Relaxed structures from a DFT study of a Ge vacancy near the interface of SiO2 on Si0.5Ge0.5(001) strained to Si

They can include metastable forms and reference structures, such as a clean host or a free molecule. Learned potentials proposed many of the starting structures, and made any amorphous part.

A periodic cell (Ge43H6O69Si89, charge -4), relaxed in r2SCAN:
207
Lattice="10.8886 0 0 0 10.8886 0 0.5626 0.159 30.5215" pbc="T T T"
O 2.86 8.141 0.127
O 8.371 2.632 0.262
Si 1.693 7.072 0.637
Si 4.405 4.13 0.697
Si 3.928 9.298 0.668
Si 1.325 1.235 0.752
Si 7.271 1.52 0.819
Si 7.485 7.335 0.793
Si 9.125 9.083 0.793
Si 9.431 3.756 0.872
Si 2.806 5.389 1.914
Si 8.307 5.473 2.02
Ge 0.129 8.212 2
Ge 5.605 8.209 1.993
Si 2.805 10.86 2.042
Ge 5.71 2.762 2.113
Ge 0.089 2.611 2.212
Si 8.25 10.789 2.173
Ge 4.222 1.323 3.445
Si 1.533 4.065 3.428
Ge 4.201 6.751 3.389
Si 7.015 4.149 3.52
Ge 9.683 6.78 3.472
Si 1.482 9.531 3.471
Ge 9.604 1.24 3.602
Si 6.863 9.514 3.563
Si 2.903 2.765 4.827
Si 2.872 8.195 4.814
Si 8.302 2.732 4.903
Ge 0.169 5.39 4.881
Ge 5.613 5.461 4.916
Si 8.232 8.103 4.888
Ge 0.132 10.788 4.979
Ge 5.468 10.771 5.003
Ge 1.545 1.395 6.247
Ge 6.939 1.337 6.282
Si 4.178 4.124 6.273
Si 9.655 4.058 6.283
Ge 1.6 6.775 6.254
Si 9.57 9.45 6.298
Si 4.19 9.31 6.438
Ge 6.79 6.97 6.461
Si 8.262 5.428 7.588
Ge 0.161 8.164 7.647
Si 2.839 10.836 7.606
Ge 0.184 2.775 7.699
Ge 5.589 2.784 7.66
Si 3.077 5.609 7.737
Si 8.195 10.76 7.705
Ge 4.826 7.576 8.357
Si 6.746 9.343 8.943
Ge 4.186 1.347 9.005
Ge 9.591 1.329 9.023
Si 1.651 4.167 8.98
Ge 9.637 6.759 9.022
Si 6.962 4.142 9.077
Si 1.523 9.539 9.059
Ge 5.468 5.62 10.235
Si 3.049 8.199 10.234
Si 8.259 8.188 10.345
Si 2.921 2.791 10.411
Si 8.307 2.771 10.436
Ge 0.205 5.403 10.409
Ge 5.591 10.86 10.4
Ge 11.006 10.858 10.447
Ge 1.661 6.849 11.703
Ge 1.583 1.377 11.798
Ge 6.919 1.404 11.831
Si 9.697 4.088 11.828
Si 4.308 4.15 11.762
Ge 6.984 6.767 11.78
Si 9.592 9.47 11.767
Si 4.15 9.585 11.788
Ge 11.021 8.117 13.115
Ge 5.604 8.259 13.112
Si 8.235 10.809 13.136
Ge 11.095 2.745 13.216
Si 2.948 5.433 13.164
Si 8.358 5.435 13.226
Ge 5.565 2.824 13.31
Si 2.885 10.906 13.281
Ge 9.63 1.258 14.46
Si 1.47 9.46 14.504
Si 1.63 4.107 14.588
Ge 4.285 6.879 14.56
Si 6.913 9.54 14.623
Si 7.041 4.154 14.676
Ge 9.678 6.801 14.685
Ge 4.188 1.423 14.784
Si 10.945 10.719 15.822
Si 8.38 2.666 15.918
Si 2.817 8.184 15.926
Ge 11.157 5.407 16.036
Si 8.28 8.236 16.029
Ge 5.834 5.72 16.057
Ge 5.632 10.899 16.143
Si 3.042 3.021 16.174
O 1.089 0.844 16.608
Si 10.092 3.626 17.18
Si 4.255 4.626 17.307
Si 1.857 6.586 17.347
Si 4 9.603 17.333
Si 9.438 9.753 17.314
Si 7.337 1.17 17.38
Si 0.811 2.025 17.671
O 2.301 2.678 17.677
Ge 6.951 7.19 17.737
O 3.102 5.658 17.905
O 8.434 10.938 17.911
H 3.105 10.536 18.08
O 5.036 3.992 18.613
H 9.685 4.006 18.551
O 6.841 2.013 18.714
O 1.134 7.2 18.694
O 10.01 8.97 18.669
Si 5.36 8.548 18.859
O 0.353 1.28 19.053
Si 6.346 3.415 19.342
O 7.57 4.485 19.439
Si 10.656 7.673 19.391
O 9.614 6.421 19.475
Si 8.019 6.053 19.616
O 5.958 9.841 19.741
O 4.787 7.54 20.06
Si 10.932 1.267 20.617
O 5.865 3.117 20.858
O 11.071 8.144 20.901
O 9.341 1.205 20.999
O 0.667 2.616 21.233
O 7.764 6.344 21.233
Si 5.652 10.417 21.213
O 0.7 10.797 21.238
O 4.653 0.798 21.284
O 3.272 2.985 21.509
Si 4.737 2.359 21.708
Si 4.599 7.688 21.652
Si 10.934 9.441 21.841
O 1.613 4.983 21.926
O 7.04 10.928 21.855
O 3.075 7.286 22.031
Si 8.604 0.26 22.098
Si 1.806 3.362 22.083
O 4.953 9.221 22.075
O 9.349 9.71 22.091
O 5.554 6.702 22.508
Si 7.055 6.128 22.668
Si 2.355 6.091 22.841
O 7.016 4.567 23.139
O 5.227 2.546 23.249
O 0.768 9.17 23.257
O 8.77 0.93 23.555
O 1.578 2.847 23.597
O 3.487 5.255 23.642
O 1.348 6.711 23.938
O 7.769 6.965 23.867
Si 6.228 3.507 24.087
H 2.028 3.269 24.337
Si 0.685 8.092 24.451
O 10.05 7.779 24.813
O 7.231 2.554 24.92
Si 8.114 1.197 25.001
O 5.365 4.358 25.162
Si 3.943 5.113 25.178
Si 8.609 7.224 25.227
O 7.201 10.801 25.431
O 1.432 8.674 25.739
O 2.772 4.196 25.833
O 4.066 6.57 25.846
O 9.346 1.444 26.014
O 8.754 5.819 26.03
O 7.953 8.366 26.178
O 5.439 8.832 26.229
Si 6.884 9.561 26.448
H 2.859 10.623 26.449
O 0.789 2.672 26.672
Si 4.558 7.659 26.949
Si 2.154 9.445 26.968
Si 2.061 3.555 27.148
Si 10.18 2.226 27.16
O 9.381 3.608 27.469
Si 8.999 5.19 27.515
O 3.249 8.386 27.566
O 3.157 2.613 27.854
O 5.306 4.16 27.925
O 6.925 10.184 27.936
O 5.434 6.834 28.034
O 1.047 9.921 28.037
O 1.638 4.774 28.097
O 10.22 6.029 28.191
O 5.408 1.452 28.263
O 7.619 5.35 28.322
O 10.355 1.167 28.365
Si 4.604 2.825 28.559
Si 6.039 5.443 28.636
Si 6.166 0.229 29.044
Si 0.597 5.519 29.1
Si 11.02 10.751 29.106
O 9.904 9.758 29.718
O 1.421 6.705 29.803
O 5.093 10.197 29.82
H 7.746 7.294 29.872
O 7.261 0.91 29.992
O 4.461 3.135 30.127
O 10.887 4.427 30.102
O 5.773 5.367 30.221
O 1.02 0.341 30.34
H 2.454 2.318 30.288

A periodic cell (Ge43H6O69Si89, charge -4), relaxed in r2SCAN:
207
Lattice="10.8886 0 0 0 10.8886 0 0.5626 0.159 30.5215" pbc="T T T"
O 2.856 8.14 0.126
O 8.368 2.632 0.263
Si 1.69 7.071 0.637
Si 4.402 4.13 0.695
Si 3.925 9.297 0.666
Si 1.322 1.235 0.75
Si 7.269 1.519 0.819
Si 7.485 7.335 0.795
Si 9.125 9.082 0.793
Si 9.427 3.756 0.872
Si 2.804 5.388 1.913
Si 8.305 5.473 2.022
Ge 0.127 8.211 2.003
Ge 5.603 8.208 1.992
Si 2.802 10.859 2.04
Ge 5.707 2.761 2.111
Ge 0.088 2.613 2.211
Si 8.25 10.789 2.172
Ge 4.216 1.326 3.441
Si 1.531 4.066 3.429
Ge 4.199 6.75 3.387
Si 7.012 4.147 3.519
Ge 9.681 6.779 3.476
Si 1.481 9.531 3.471
Ge 9.604 1.241 3.6
Si 6.862 9.515 3.559
Si 2.9 2.765 4.829
Si 2.867 8.188 4.813
Si 8.304 2.734 4.902
Ge 0.172 5.393 4.886
Ge 5.601 5.449 4.912
Si 8.232 8.109 4.888
Ge 0.13 10.789 4.978
Ge 5.472 10.781 4.994
Ge 1.542 1.395 6.248
Ge 6.939 1.342 6.281
Si 4.169 4.123 6.282
Si 9.656 4.058 6.284
Ge 1.607 6.769 6.265
Si 9.572 9.45 6.3
Ge 6.798 6.947 6.444
Si 4.181 9.331 6.42
Si 8.262 5.421 7.597
Ge 0.163 8.164 7.65
Si 2.834 10.839 7.612
Ge 0.184 2.777 7.702
Ge 5.588 2.785 7.661
Si 8.2 10.767 7.702
Si 3.097 5.621 7.757
Ge 4.898 7.644 8.277
Ge 4.184 1.349 9.008
Ge 9.593 1.331 9.027
Si 1.654 4.17 8.977
Ge 9.638 6.759 9.023
Si 6.761 9.364 8.961
Si 6.954 4.143 9.084
Si 1.526 9.534 9.066
Ge 5.444 5.631 10.218
Si 3.066 8.188 10.22
Si 2.918 2.793 10.413
Si 8.305 2.774 10.439
Ge 0.208 5.404 10.41
Si 8.259 8.181 10.354
Ge 5.584 10.865 10.41
Ge 11.006 10.856 10.448
Ge 1.667 6.855 11.698
Ge 1.583 1.377 11.799
Ge 6.921 1.406 11.836
Si 9.697 4.09 11.829
Si 4.312 4.151 11.76
Ge 6.973 6.757 11.777
Si 9.592 9.47 11.77
Si 4.142 9.579 11.788
Ge 11.022 8.114 13.114
Ge 5.603 8.258 13.111
Si 8.235 10.808 13.139
Ge 11.096 2.746 13.218
Si 2.948 5.433 13.161
Si 8.356 5.436 13.225
Ge 5.563 2.824 13.312
Si 2.885 10.905 13.283
Ge 9.63 1.259 14.46
Si 1.469 9.459 14.503
Si 1.63 4.11 14.588
Ge 4.283 6.878 14.559
Si 6.911 9.539 14.624
Si 7.042 4.153 14.677
Ge 9.677 6.8 14.685
Ge 4.186 1.423 14.787
Si 10.945 10.719 15.822
Si 8.38 2.666 15.92
Si 2.815 8.183 15.926
Ge 11.156 5.407 16.038
Si 8.279 8.236 16.029
Ge 5.832 5.719 16.056
Ge 5.631 10.899 16.145
Si 3.041 3.022 16.174
O 1.089 0.844 16.607
Si 10.092 3.625 17.183
Si 4.254 4.626 17.308
Si 1.856 6.586 17.349
Si 3.998 9.604 17.333
Si 9.437 9.753 17.315
Si 7.336 1.17 17.381
Si 0.811 2.024 17.671
O 2.3 2.679 17.678
Ge 6.95 7.189 17.736
O 3.102 5.659 17.907
O 8.434 10.938 17.911
H 3.104 10.536 18.082
O 5.035 3.992 18.614
H 9.687 4.004 18.555
O 6.839 2.012 18.715
O 1.133 7.201 18.696
O 10.009 8.971 18.67
Si 5.358 8.547 18.856
O 0.356 1.276 19.053
Si 6.345 3.414 19.342
O 7.57 4.484 19.439
Si 10.655 7.674 19.393
O 9.613 6.421 19.476
Si 8.018 6.053 19.616
O 5.957 9.839 19.739
O 4.785 7.538 20.057
Si 10.93 1.266 20.615
O 5.864 3.117 20.858
O 11.069 8.144 20.903
O 9.339 1.202 20.995
O 0.663 2.616 21.232
O 7.762 6.342 21.234
Si 5.65 10.416 21.21
O 0.698 10.797 21.241
O 4.652 0.797 21.281
O 3.269 2.983 21.504
Si 4.596 7.687 21.649
Si 4.735 2.358 21.706
Si 10.932 9.441 21.843
O 1.611 4.981 21.922
O 7.037 10.926 21.854
O 3.071 7.285 22.027
Si 8.601 0.259 22.095
Si 1.803 3.361 22.08
O 4.95 9.22 22.072
O 9.347 9.71 22.093
O 5.55 6.7 22.505
Si 7.05 6.127 22.667
Si 2.352 6.09 22.838
O 7.011 4.565 23.138
O 5.221 2.544 23.248
O 0.765 9.171 23.26
O 8.766 0.934 23.551
O 1.577 2.847 23.595
O 3.484 5.254 23.64
O 1.345 6.709 23.934
O 7.762 6.963 23.867
Si 6.223 3.505 24.086
H 2.027 3.271 24.334
Si 0.681 8.089 24.451
O 10.046 7.772 24.81
O 7.226 2.553 24.919
Si 8.113 1.198 24.998
O 5.36 4.355 25.162
Si 3.939 5.114 25.176
Si 8.604 7.221 25.226
O 7.202 10.8 25.429
O 1.425 8.666 25.742
O 2.766 4.202 25.833
O 4.066 6.571 25.842
O 9.346 1.446 26.008
O 8.748 5.816 26.029
O 7.952 8.365 26.177
O 5.439 8.833 26.229
Si 6.884 9.561 26.447
H 2.856 10.618 26.442
O 0.787 2.672 26.674
Si 4.557 7.658 26.947
Si 2.152 9.442 26.966
Si 2.06 3.555 27.148
Si 10.178 2.225 27.157
O 9.377 3.606 27.468
Si 8.998 5.189 27.513
O 3.248 8.384 27.564
O 3.16 2.612 27.847
O 5.31 4.158 27.924
O 6.925 10.183 27.935
O 5.434 6.832 28.03
O 1.049 9.922 28.038
O 1.641 4.769 28.105
O 10.223 6.027 28.183
O 5.408 1.45 28.263
O 7.621 5.351 28.326
O 10.351 1.163 28.36
Si 4.604 2.824 28.557
Si 6.04 5.442 28.634
Si 6.166 0.226 29.043
Si 0.595 5.518 29.099
Si 11.017 10.75 29.104
O 9.904 9.754 29.717
O 1.416 6.705 29.804
O 5.092 10.193 29.818
H 7.746 7.294 29.873
O 7.259 0.907 29.993
O 4.457 3.136 30.123
O 10.878 4.428 30.1
O 5.77 5.367 30.22
O 1.013 0.343 30.341
H 2.453 2.315 30.284

A periodic cell (Ge43H6O69Si89, charge -2), relaxed in r2SCAN:
207
Lattice="10.8886 0 0 0 10.8886 0 0.5626 0.159 30.5215" pbc="T T T"
O 2.843 8.171 0.153
O 8.337 2.693 0.268
Si 1.674 7.095 0.626
Si 4.377 4.15 0.677
Si 3.912 9.335 0.66
Si 1.292 1.279 0.755
Si 7.254 1.562 0.806
Si 7.47 7.389 0.813
Si 9.123 9.133 0.801
Si 9.406 3.804 0.877
Si 2.766 5.399 1.91
Si 2.79 0.015 2.03
Si 8.282 5.524 2.036
Ge 0.121 8.242 2.002
Ge 5.59 8.269 2.007
Ge 5.695 2.814 2.102
Ge 0.048 2.646 2.225
Si 8.252 10.852 2.17
Ge 4.183 6.77 3.346
Ge 4.181 1.408 3.41
Si 1.471 4.104 3.453
Si 6.992 4.188 3.523
Ge 9.685 6.82 3.477
Si 1.466 9.577 3.458
Ge 9.568 1.301 3.637
Si 6.846 9.61 3.556
Si 2.847 2.788 4.829
Si 2.85 8.191 4.765
Si 8.275 8.224 4.839
Si 8.277 2.811 4.945
Ge 0.091 5.407 4.941
Ge 5.53 5.455 4.894
Ge 5.514 0.089 4.966
Ge 0.12 10.83 4.965
Ge 1.543 6.839 6.24
Si 4.127 9.528 6.239
Ge 1.5 1.413 6.271
Si 4.171 4.069 6.284
Ge 6.984 6.837 6.276
Si 9.579 9.527 6.318
Ge 6.893 1.531 6.403
Si 9.527 4.142 6.407
Ge 5.542 8.211 7.647
Si 2.819 10.866 7.645
Ge 10.992 2.789 7.709
Si 2.874 5.45 7.653
Ge 11.009 8.177 7.664
Si 8.251 10.921 7.694
Ge 5.611 3.023 7.904
Si 8.046 5.365 7.859
Ge 4.194 1.37 8.988
Ge 9.621 6.741 9.012
Si 1.532 9.498 9.047
Ge 9.516 1.476 9.127
Si 1.569 4.079 9.066
Ge 4.454 6.565 9.073
Si 6.951 9.528 9.066
Si 6.308 4.697 9.827
Ge 11.027 5.366 10.445
Si 2.969 8.095 10.395
Si 8.301 8.125 10.406
Ge 5.563 10.895 10.438
Si 2.937 2.739 10.451
Si 8.093 2.958 10.545
Ge 11.008 10.867 10.467
Si 4.512 4.08 11.614
Ge 6.981 6.52 11.618
Ge 1.613 1.323 11.83
Ge 1.614 6.721 11.801
Si 9.629 9.437 11.79
Si 4.224 9.499 11.814
Ge 6.952 1.362 11.9
Si 9.69 4.029 11.902
Ge 5.674 8.088 13.044
Si 3.086 5.329 13.087
Ge 11.13 2.68 13.245
Ge 11.026 8.073 13.162
Si 8.277 10.748 13.165
Ge 5.564 2.765 13.335
Si 8.381 5.411 13.251
Si 2.918 10.825 13.285
Ge 9.655 1.207 14.489
Si 1.728 4.034 14.549
Ge 4.324 6.798 14.542
Si 1.505 9.401 14.525
Si 6.957 9.419 14.584
Si 7.063 4.105 14.686
Ge 9.703 6.742 14.719
Ge 4.218 1.339 14.794
Si 10.979 10.669 15.841
Si 8.407 2.627 15.931
Si 2.862 8.107 15.911
Ge 0.346 5.339 15.988
Ge 5.857 5.662 16.068
Si 8.313 8.176 16.05
Ge 5.686 10.806 16.105
Si 3.085 2.943 16.183
O 1.122 0.802 16.606
Si 10.141 3.588 17.157
Si 4.288 4.559 17.32
Si 1.887 6.525 17.345
Si 4.042 9.541 17.304
Si 9.47 9.701 17.331
Si 7.364 1.116 17.377
Si 0.838 1.977 17.68
O 2.33 2.629 17.675
Ge 6.983 7.124 17.748
O 3.123 5.586 17.893
O 8.464 10.889 17.901
H 3.13 10.492 18.004
H 9.752 4.034 18.51
O 5.077 3.948 18.62
O 6.845 1.95 18.697
O 1.15 7.148 18.672
O 10.034 8.915 18.672
Si 5.384 8.506 18.857
O 0.364 1.236 19.049
Si 6.381 3.355 19.352
O 7.617 4.415 19.429
Si 10.686 7.621 19.403
O 9.643 6.37 19.478
Si 8.055 5.984 19.629
O 5.971 9.806 19.72
O 4.786 7.5 20.034
Si 10.956 1.226 20.623
O 5.904 3.062 20.863
O 11.104 8.102 20.902
O 9.366 1.166 20.998
O 0.701 2.575 21.221
O 7.779 6.294 21.23
Si 5.67 10.38 21.202
O 0.727 10.752 21.229
O 4.674 0.762 21.275
O 3.302 2.961 21.493
Si 4.598 7.649 21.633
Si 4.758 2.321 21.711
Si 10.96 9.403 21.845
O 7.063 10.878 21.836
O 1.625 4.946 21.927
O 3.074 7.251 22.011
O 4.964 9.179 22.049
Si 8.623 0.22 22.096
Si 1.834 3.326 22.077
O 9.374 9.673 22.087
O 5.555 6.658 22.473
Si 7.054 6.095 22.665
Si 2.361 6.062 22.838
O 7.017 4.539 23.139
O 5.236 2.513 23.253
O 0.785 9.138 23.265
O 8.775 0.898 23.552
O 1.615 2.801 23.589
O 3.5 5.238 23.642
O 1.361 6.682 23.942
O 7.744 6.948 23.865
Si 6.23 3.482 24.091
H 2.055 3.234 24.328
Si 0.68 8.055 24.454
O 10.04 7.735 24.79
O 7.244 2.54 24.923
Si 8.127 1.187 24.995
O 5.366 4.331 25.169
Si 3.955 5.107 25.177
Si 8.594 7.208 25.219
O 7.213 10.798 25.444
O 2.775 4.213 25.85
O 4.09 6.567 25.84
O 1.39 8.631 25.767
O 9.359 1.444 26.009
O 8.723 5.808 26.038
O 7.955 8.357 26.178
O 5.442 8.843 26.238
Si 6.893 9.557 26.449
H 2.829 10.605 26.412
O 0.783 2.695 26.682
Si 4.559 7.664 26.941
Si 2.14 9.43 26.958
Si 10.176 2.236 27.154
Si 2.059 3.57 27.153
O 9.367 3.608 27.49
Si 8.984 5.19 27.518
O 3.247 8.385 27.562
O 3.148 2.622 27.869
O 5.307 4.171 27.94
O 6.931 10.181 27.948
O 5.431 6.849 28.043
O 1.642 4.778 28.127
O 1.062 9.926 28.058
O 10.21 6.034 28.189
O 5.408 1.463 28.265
O 10.355 1.181 28.371
O 7.62 5.364 28.361
Si 4.599 2.833 28.554
Si 6.035 5.46 28.637
Si 6.169 0.239 29.032
Si 0.588 5.541 29.093
Si 11.028 10.77 29.098
O 9.912 9.783 29.736
O 1.401 6.739 29.804
O 5.092 10.217 29.829
H 7.722 7.337 29.899
O 7.247 0.926 30.006
O 4.455 3.134 30.133
O 10.883 4.48 30.139
O 5.746 5.395 30.23
H 2.418 2.391 30.318
O 1.013 0.368 30.352

A periodic cell (Ge43H6O69Si89, charge +1, net moment 1 μB), relaxed in r2SCAN:
207
Lattice="10.8886 0 0 0 10.8886 0 0.5626 0.159 30.5215" pbc="T T T"
O 2.887 8.167 0.163
O 8.397 2.679 0.28
Si 4.419 4.147 0.637
Si 1.713 7.088 0.595
Si 3.959 9.33 0.643
Si 1.334 1.246 0.727
Si 7.304 1.548 0.776
Si 7.526 7.363 0.8
Si 9.164 9.117 0.776
Si 9.464 3.796 0.861
Si 2.823 5.401 1.884
Si 8.339 5.507 2.034
Ge 0.167 8.236 1.983
Ge 5.643 8.252 1.976
Si 2.834 10.885 2.028
Ge 5.741 2.804 2.065
Si 8.301 10.838 2.145
Ge 0.124 2.645 2.2
Ge 4.231 6.772 3.319
Ge 4.241 1.395 3.386
Si 1.557 4.091 3.419
Si 1.513 9.558 3.449
Si 7.032 4.172 3.491
Ge 9.754 6.805 3.462
Si 6.902 9.583 3.52
Ge 9.637 1.284 3.586
Si 2.914 2.775 4.818
Si 2.911 8.181 4.766
Si 8.333 8.209 4.812
Ge 5.559 0.043 4.93
Si 8.337 2.793 4.886
Ge 0.213 5.406 4.901
Ge 5.576 5.449 4.856
Ge 0.168 10.82 4.945
Ge 1.567 1.389 6.239
Ge 6.999 6.843 6.233
Si 4.174 9.516 6.247
Ge 6.984 1.461 6.313
Si 4.218 4.104 6.266
Si 9.68 4.081 6.291
Ge 1.629 6.832 6.261
Si 9.633 9.506 6.283
Ge 0.182 8.184 7.646
Ge 0.179 2.753 7.687
Si 2.94 5.424 7.727
Si 8.311 5.439 7.659
Ge 5.599 8.198 7.676
Si 2.871 10.87 7.651
Si 8.305 10.889 7.663
Ge 5.607 2.876 7.768
Ge 4.204 1.38 9.038
Ge 9.689 6.788 9.03
Si 1.545 9.523 9.039
Ge 9.637 1.376 9.07
Si 1.566 4.082 9.08
Si 6.967 9.563 9.055
Si 6.973 4.269 9.192
Ge 4.346 6.752 9.181
Si 8.272 8.128 10.368
Si 2.896 2.745 10.468
Si 8.28 2.787 10.518
Ge 11.036 5.379 10.462
Si 2.883 8.176 10.494
Ge 11.018 10.818 10.497
Ge 5.558 10.884 10.455
Ge 6.861 6.59 11.559
Si 9.563 9.439 11.808
Ge 1.564 1.331 11.861
Ge 6.902 1.398 11.886
Si 4.226 4.088 11.854
Si 9.68 4.051 11.899
Ge 1.536 6.766 11.861
Si 4.177 9.562 11.865
Ge 5.586 8.106 13.077
Si 8.258 5.379 13.198
Ge 10.938 8.101 13.205
Si 8.206 10.776 13.159
Ge 11.07 2.693 13.278
Si 2.905 5.393 13.255
Si 2.861 10.866 13.335
Ge 5.54 2.791 13.366
Ge 9.587 1.213 14.495
Ge 4.268 6.824 14.608
Si 1.444 9.419 14.551
Si 6.904 9.45 14.597
Si 1.585 4.046 14.653
Si 7 4.134 14.73
Ge 9.578 6.756 14.7
Ge 4.157 1.37 14.823
Si 8.362 2.639 15.942
Si 2.804 8.148 15.947
Si 10.921 10.693 15.86
Ge 11.083 5.364 16.048
Ge 5.802 5.691 16.122
Si 8.239 8.2 16.06
Ge 5.611 10.816 16.117
Si 3.013 2.966 16.228
O 1.059 0.864 16.567
Si 10.064 3.585 17.228
Si 3.973 9.576 17.349
Si 7.293 1.137 17.383
Si 4.213 4.58 17.36
Si 1.799 6.565 17.358
Si 9.413 9.724 17.357
Si 0.786 1.977 17.717
O 2.283 2.624 17.709
Ge 6.935 7.158 17.778
O 3.025 5.604 17.872
O 8.392 10.909 17.886
H 3.061 10.553 18.006
H 9.631 3.989 18.576
O 6.757 1.989 18.666
O 4.993 3.977 18.653
O 1.089 7.203 18.672
O 9.956 8.928 18.682
Si 5.335 8.539 18.898
O 11.196 1.184 19.039
Si 6.309 3.38 19.374
O 7.542 4.445 19.396
Si 10.624 7.645 19.433
O 9.596 6.378 19.451
Si 8.016 5.992 19.651
O 5.932 9.838 19.726
O 4.761 7.506 20.041
Si 10.936 1.216 20.635
O 5.873 3.07 20.879
O 11.047 8.117 20.916
O 9.347 1.164 21.003
O 0.702 2.583 21.161
O 7.754 6.297 21.235
Si 5.65 10.392 21.234
O 0.716 10.751 21.238
O 4.657 0.771 21.3
O 3.285 2.968 21.521
Si 4.575 7.648 21.655
Si 4.736 2.325 21.751
O 7.056 10.872 21.842
O 1.601 4.95 21.921
Si 10.947 9.414 21.883
O 3.052 7.247 22.008
Si 8.61 0.234 22.124
Si 1.803 3.33 22.072
O 4.947 9.178 22.055
O 9.368 9.692 22.14
O 5.542 6.656 22.477
Si 7.038 6.092 22.684
Si 2.346 6.053 22.843
O 7.013 4.533 23.14
O 5.241 2.509 23.28
O 0.805 9.129 23.276
O 8.757 0.945 23.559
O 1.54 2.794 23.57
O 3.497 5.227 23.628
O 7.739 6.946 23.87
O 1.366 6.672 23.961
Si 6.234 3.486 24.113
H 1.989 3.202 24.318
Si 0.687 8.047 24.468
O 10.042 7.734 24.781
Si 8.124 1.201 25.015
O 7.242 2.556 24.965
O 5.37 4.351 25.177
Si 3.951 5.11 25.164
Si 8.602 7.204 25.216
O 7.221 10.8 25.447
O 2.781 4.203 25.838
O 4.081 6.568 25.835
O 1.383 8.621 25.791
O 9.36 1.435 26.034
O 8.741 5.802 26.035
O 7.966 8.348 26.182
O 5.453 8.841 26.228
Si 6.906 9.549 26.435
H 2.846 10.601 26.389
O 0.801 2.679 26.686
Si 4.569 7.662 26.926
Si 2.166 9.43 26.95
Si 2.079 3.556 27.138
Si 10.193 2.231 27.159
O 9.398 3.608 27.513
Si 9.008 5.188 27.509
O 3.27 8.389 27.57
O 3.171 2.613 27.865
O 5.335 4.168 27.939
O 6.953 10.163 27.945
O 5.448 6.849 28.032
O 1.675 4.762 28.128
O 1.115 9.938 28.082
O 10.233 6.033 28.193
O 5.445 1.466 28.27
O 10.383 1.185 28.394
O 7.652 5.367 28.37
Si 4.623 2.831 28.534
Si 6.063 5.465 28.611
Si 6.207 0.236 29.009
Si 0.623 5.541 29.067
Si 11.053 10.766 29.091
O 9.94 9.758 29.724
O 1.439 6.739 29.793
O 5.134 10.231 29.842
H 7.784 7.277 29.895
O 7.293 0.911 29.997
O 4.474 3.13 30.126
O 10.939 4.5 30.155
O 5.782 5.4 30.22
H 2.474 2.319 30.267
O 0.992 0.336 30.404
